Calculated properties

Calculations on PtNiNb2Ge2 (space group Pmc21) (1 + 1 superlattice) with DFT-r2SCAN yield a volume of 15 Å³ per atom.